Computed values

| Compound | Space group | System | Theory | Total spin magnetic moment of the cell [μB] | Maximum atom-resolved spin moment [μB] |
|---|---|---|---|---|---|
| LiNbO3-type MgTiO3 | R3c | Ga substituting for Ti, 1 in 8 | DFT (LDA) | 1 | 0.210 |